## ruthenium cobalt iridium silicide RuCoIr2Si8 (P2/m), in the RuCoNi2Si8 lattice
revPBE results
average DOS within approximately ±0.4 eV of the Fermi level: 0.354 states/eV per atom

## FeCoB (Cm), +1.6% uniaxial strain along [010]
PBE results
average DOS within approximately ±0.4 eV of the Fermi level: 0.812 states/eV per atom
spin polarization near EF: -34.80 %
maximum local spin moment: 2.015 μB